First-principles data

r²SCAN+D4 predicts that titanium trisulfide (space group P2₁/m, no. 11) (orbitals: S Ti) has a S p-orbital character of the CBM in the freestanding monolayer of 9 %, a Ti s-projected share of the lowest unoccupied states of the isolated monolayer of 4 % and a Ti d character at the conduction band minimum of the free-standing monolayer of 81 %.